First-principles data

Sn$_2$CO$_6$ (space group #21) was studied in SevenNet-l3i5 (machine-learned potential), where its lowest ω$_{opt}$(Γ) (< 0 if imaginary) equals -154.5 cm-1. CoPtGeSi (space group P21) was studied in DFT-PBE, where its volume equals 14 Å^3/atom.